Calculated properties

Sn2ZnN (C2/m)
functional: PBEsol
Sn-site bond length averaged over the 3 nearest neighbours: 2.423 Å